Simulation summary

Crystal, Space group, Theory, V/N [Å^3/atom]
Pt2AgAuGa4, Pm, SevenNet-l3i5 (machine-learned potential), 17.7
AuAg4Al, Cmmm, WC, 16.7
Ta12Ir3Rh, Fm-3, PET-OMat-S (machine-learned potential), 17.3
ZrTiCu, P4/nmm, PET-OMat-S (machine-learned potential), 17.5
LaAl2SnSi, Cmcm, HSE12s+SOC, 22.1
Cs6BiSbTe6, R3m, DFT-HSE06, 50.1
Zr2Ir2Cu2AlGa, P-4m2, DFT-PBEsol, 15.3
Hf2CrN3, Immm, DFT-r2SCAN, 10.9
Sc2ZrGa2, P4/mbm, DFT-PBEsol, 19.4
SrCa3Pd4Cu2Ge6, Cm, DFT-r2SCAN, 19.7
YScCS, R3m, DFT-PBEsol, 16.5
TmCo2Ge2, I4/mmm, SOGGA, 15.0